Calculations on VMoAlGe3 (space group Cm) with r²SCAN yield a mean distance from the Al site to its 10 nearest neighbours of 2.714 Å.